Within DFT-r2SCAN, ZnCdCs2F6 [Fm-3m] is found to have a CBM effective mass of 0.43 m_e.